At the RPBE on r2SCAN geometries level, Cd impurity in Ni2Si (nickel silicide) (Pnma, no. 62) (chemical potentials bounded by the elemental phases or spontaneous vacancy formation, competing compounds not considered) (remark: the same calculation in r2SCAN missed its lab check) shows a Q (V_Ni mechanism, equilibrium, Ni-rich, from the most stable site) of 4.09 eV and an equilibrium activation energy Q for diffusion via Ni vacancies in the Si-rich limit, measured from its lowest-energy site of 1.29 eV. At the r2SCAN level, dissolved Ru in Ni3Si (Pm-3m) (rich limits set by the pure elements or spontaneous vacancies, ignoring other compounds) (remark: this method missed its lab check; this route is in doubt) shows a Q (V_Ni mechanism, equilibrium, Ni-rich, from the most stable site) of 2.66 eV and an equilibrium activation energy Q for diffusion via Ni vacancies in the Si-rich limit, measured from its lowest-energy site of 2.08 eV.